DFT results

Crystal; Symmetry; Method; Energy separation to the next band at the valence band maximum [eV]
CuAu-type In0.5Ga0.5As; -; a calculation of effective masses (r²SCAN on HSE06's structure, without spin-orbit coupling); 0.00
CaCrO4; No. 141; a calculation of effective masses (r²SCAN on HSE06's structure, without spin-orbit coupling); 0.20
Sr3WO6; P21/c; a calculation of effective masses (r²SCAN on HSE06's structure, without spin-orbit coupling); 0.00
KInAl2Te4; No. 97; a calculation of effective masses (r²SCAN on HSE06's structure, without spin-orbit coupling); 0.10
Hf(CN2)2; No. 60; a calculation of effective masses (r²SCAN on HSE06's structure, without spin-orbit coupling); 0.31
ZrNbO4F; No. 17; a calculation of effective masses (r²SCAN on HSE06's structure, without spin-orbit coupling); 0.06
InCl2; Pnna; a calculation of effective masses (r²SCAN on HSE06's structure, without spin-orbit coupling); 0.00
SrNb2Sb2O9; No. 139; a calculation of effective masses (r²SCAN on HSE06's structure, without spin-orbit coupling); 0.05
double perovskite Ca3WO6; -; a calculation of effective masses (r²SCAN on HSE06's structure, without spin-orbit coupling); 0.09
zircon ScVO4; -; a calculation of effective masses (r²SCAN on HSE06's structure, without spin-orbit coupling); 0.27
spinel Lu2MgS4; -; a calculation of effective masses (r²SCAN on HSE06's structure, without spin-orbit coupling); 0.00
B4C; No. 8; a calculation of effective masses (r²SCAN on HSE06's structure, without spin-orbit coupling); 1.27